Simulation summary

At the PET-MAD-S 1.6 (machine-learned potential) level, ordered Cs0.5Rb0.5AgS [P4mm] shows an arithmetic mean of the Voigt and Reuss shear moduli of 12.42 GPa, a VRH-averaged elastic modulus E of 31.82 GPa, a c11 of 46.60 GPa, a c12 of 13.75 GPa, a c13 of 17.27 GPa and a c33 of 30.78 GPa.
At the SevenNet-0+D3(BJ) (machine-learned potential) level, ScInO3 [Pnma] shows an arithmetic mean of the Voigt and Reuss shear moduli of 60.38 GPa, a VRH-averaged elastic modulus E of 159.5 GPa, an ω_max(Γ) of the simulation cell of 648.8 cm-1, a Poisson's ratio νH in the Hill approximation of 0.321, a longitudinal wave velocity of the polycrystalline aggregate of 6.340 km s⁻¹ and a transverse elastic wave velocity in the polycrystal of 3.258 km s⁻¹.
According to PET-OMat-S (machine-learned potential), La2Ag5PtAl4 [Cmmm] has an arithmetic mean of the Voigt and Reuss shear moduli of 35.38 GPa, a VRH-averaged elastic modulus E of 92.94 GPa, an ω_max(Γ) of the simulation cell of 300.3 cm-1, a ΔH_mix relative to LaAg3Al2 (P6/mmm) and LaPt3Al2 (P6/mmm) of 8.785 meV per atom, a Poisson's ratio νH in the Hill approximation of 0.313 and a longitudinal wave velocity of the polycrystalline aggregate of 4.119 km s⁻¹.
At the PET-OMAD-S (machine-learned potential) level, ordered Ba0.5Ca0.5LiP [P-3m1] shows an arithmetic mean of the Voigt and Reuss shear moduli of 33.12 GPa, a VRH-averaged elastic modulus E of 79.99 GPa, a c11 of 95.75 GPa, a c12 of 23.50 GPa, a c13 of 25.59 GPa and a c33 of 72.52 GPa.
At the MACE-MPA-0 (machine-learned potential) level, HfTaAg [P4/nmm] shows an arithmetic mean of the Voigt and Reuss shear moduli of 42.72 GPa, a VRH-averaged elastic modulus E of 114.9 GPa, a c11 of 155.0 GPa, a c12 of 114.8 GPa, a c13 of 106.3 GPa and a c33 of 150.1 GPa.
At the PET-OMAD-S (machine-learned potential) level, ordered GaAl0.5In0.5NAs [Pm] shows an arithmetic mean of the Voigt and Reuss shear moduli of 49.46 GPa, a VRH-averaged elastic modulus E of 127.2 GPa, an ω_max(Γ) of the simulation cell of 629.1 cm-1, a ΔH_mix relative to GaAlNAs (Pmn21) and GaInNAs (Pmn21) of 9.314 meV per atom, a Poisson's ratio νH in the Hill approximation of 0.285 and a hardness (Vickers, empirical estimate) of 7.469 GPa.
At the PET-MAD-S 1.6 (machine-learned potential) level, TaTi5C3N3 [P4mm] shows an arithmetic mean of the Voigt and Reuss shear moduli of 173.9 GPa, a VRH-averaged elastic modulus E of 426.6 GPa, a c11 of 474.7 GPa, a c12 of 193.0 GPa, a c13 of 110.7 GPa and a c33 of 557.9 GPa.
At the rVV10 level, CaTc2O8 [P-3m1] shows an arithmetic mean of the Voigt and Reuss shear moduli of 15.11 GPa, a VRH-averaged elastic modulus E of 37.53 GPa, a c11 of 76.76 GPa, a c12 of 25.07 GPa and a c13 of 15.77 GPa.
At the PET-OMAD-S (machine-learned potential) level, AlAsTe2 [R3m] shows an arithmetic mean of the Voigt and Reuss shear moduli of 20.92 GPa, a VRH-averaged elastic modulus E of 53.72 GPa, a c11 of 75.10 GPa, a c12 of 33.05 GPa, a c13 of 24.74 GPa and a c33 of 61.17 GPa.
At the MACE-MPA-0 (machine-learned potential) level, ordered Ta0.5Nb0.5As0.5P1.5 [Cm] shows an arithmetic mean of the Voigt and Reuss shear moduli of 78.78 GPa, a VRH-averaged elastic modulus E of 203.2 GPa, a Poisson's ratio νH in the Hill approximation of 0.290, a longitudinal wave velocity of the polycrystalline aggregate of 5.989 km s⁻¹, a transverse elastic wave velocity in the polycrystal of 3.259 km s⁻¹ and a Debye temperature from elastic constants of 425.3 K.
At the r2SCAN level, ordered Ga0.4Al0.6As [C2] shows an arithmetic mean of the Voigt and Reuss shear moduli of 45.97 GPa, a VRH-averaged elastic modulus E of 114.5 GPa, a Poisson's ratio νH in the Hill approximation of 0.246, a hardness (Vickers, empirical estimate) of 6.941 GPa and a longitudinal wave velocity of the polycrystalline aggregate of 5.612 km s⁻¹.
At the MACE-MPA-0 (machine-learned potential) level, Sn7Se2Te5 [C2/m] shows an arithmetic mean of the Voigt and Reuss shear moduli of 19.84 GPa, a VRH-averaged elastic modulus E of 50.91 GPa, a Poisson's ratio νH in the Hill approximation of 0.283, a longitudinal wave velocity of the polycrystalline aggregate of 3.256 km s⁻¹, a transverse elastic wave velocity in the polycrystal of 1.792 km s⁻¹ and a Debye temperature from elastic constants of 188.8 K.
At the PET-OMat-S (machine-learned potential) level, CaEu2Zn2Ga [I4mm] shows an arithmetic mean of the Voigt and Reuss shear moduli of 23.31 GPa, a VRH-averaged elastic modulus E of 56.73 GPa, an ω_max(Γ) of the simulation cell of 160.5 cm-1, a ΔH_mix relative to Ca3Zn2Ga (P4/mmm) and Eu3Zn2Ga (P4/mmm) of -3.878 meV per atom, a Poisson's ratio νH in the Hill approximation of 0.217 and a longitudinal wave velocity of the polycrystalline aggregate of 3.332 km s⁻¹.
At the PET-OMat-S (machine-learned potential) level, Hf2MoPd [Fm-3m] shows an arithmetic mean of the Voigt and Reuss shear moduli of 62.91 GPa, a VRH-averaged elastic modulus E of 166.6 GPa, a c11 of 240.9 GPa, a c12 of 116.7 GPa, a c44 of 63.46 GPa and a Poisson's ratio νH in the Hill approximation of 0.324.
According to HSE06, Co2RuSn [Fm-3m] (remark: doubtful: the cell is unstable against strain in DFT) has an arithmetic mean of the Voigt and Reuss shear moduli of 71.11 GPa, a VRH-averaged elastic modulus E of 183.8 GPa, a c11 of 201.1 GPa, a c12 of 120.5 GPa, a c44 of 104.0 GPa and a Poisson's ratio νH in the Hill approximation of 0.292.
According to PET-OMat-S (machine-learned potential), VNi2Si2 [P4/mbm] has an arithmetic mean of the Voigt and Reuss shear moduli of 92.31 GPa, a VRH-averaged elastic modulus E of 239.2 GPa, a c11 of 349.6 GPa, a c12 of 119.7 GPa, a c13 of 118.0 GPa and a c33 of 347.2 GPa.
According to PBEsol, YScF6 [Fm-3m] has an arithmetic mean of the Voigt and Reuss shear moduli of 35.32 GPa, a VRH-averaged elastic modulus E of 93.19 GPa, a c11 of 227.5 GPa, a c12 of 15.19 GPa and a c44 of 13.17 GPa.
According to GFN1-xTB (tight binding), InGa5P5Sb [P3m1] has an arithmetic mean of the Voigt and Reuss shear moduli of 32.07 GPa, a VRH-averaged elastic modulus E of 83.29 GPa, a c11 of 112.8 GPa, a c12 of 50.90 GPa, a c13 of 36.99 GPa and a c33 of 146.3 GPa.
At the PET-MAD-S 1.6 (machine-learned potential) level, ordered K0.5Na1.5N2Cl [Cm] shows an arithmetic mean of the Voigt and Reuss shear moduli of 14.91 GPa, a VRH-averaged elastic modulus E of 37.03 GPa, an ω_max(Γ) of the simulation cell of 1952 cm-1, a ΔH_mix relative to K2N2Cl (C2/m) and Na2N2Cl (C2/m) of 14.81 meV per atom, a Poisson's ratio νH in the Hill approximation of 0.241 and a longitudinal wave velocity of the polycrystalline aggregate of 4.543 km s⁻¹.
According to MACE-MPA-0 (machine-learned potential), SnPb2SSe2 [P-3m1] has an arithmetic mean of the Voigt and Reuss shear moduli of 21.23 GPa, a VRH-averaged elastic modulus E of 55.23 GPa, a c11 of 73.09 GPa, a c12 of 27.50 GPa, a c13 of 37.80 GPa and a c33 of 63.09 GPa.
According to PBEsol, K4AuHCl2 [P2/m] has an arithmetic mean of the Voigt and Reuss shear moduli of 8.13 GPa, a VRH-averaged elastic modulus E of 20.71 GPa, a Poisson's ratio νH in the Hill approximation of 0.274, a longitudinal wave velocity of the polycrystalline aggregate of 3.005 km s⁻¹ and a transverse elastic wave velocity in the polycrystal of 1.677 km s⁻¹.
According to MACE-MPA-0 (machine-learned potential), Ca2HfTaN4 [P2/m] has an arithmetic mean of the Voigt and Reuss shear moduli of 122.9 GPa, a VRH-averaged elastic modulus E of 297.6 GPa, a Poisson's ratio νH in the Hill approximation of 0.211, a longitudinal wave velocity of the polycrystalline aggregate of 6.426 km s⁻¹, a transverse elastic wave velocity in the polycrystal of 3.889 km s⁻¹ and a Debye temperature from elastic constants of 549.0 K.
According to MACE-MPA-0 (machine-learned potential), IrPdCuAl [F-43m] has an arithmetic mean of the Voigt and Reuss shear moduli of 63.44 GPa, a VRH-averaged elastic modulus E of 171.4 GPa, a c11 of 233.0 GPa, a c12 of 171.8 GPa, a c44 of 102.9 GPa and a Poisson's ratio νH in the Hill approximation of 0.351.
At the GAM level, ordered Zn0.25Cd0.5Hg0.25Se [Cm] shows an arithmetic mean of the Voigt and Reuss shear moduli of 15.33 GPa, a VRH-averaged elastic modulus E of 40.55 GPa, an ω_max(Γ) of the simulation cell of 168.1 cm-1, a Poisson's ratio νH in the Hill approximation of 0.322, a longitudinal wave velocity of the polycrystalline aggregate of 3.241 km s⁻¹ and a transverse elastic wave velocity in the polycrystal of 1.661 km s⁻¹.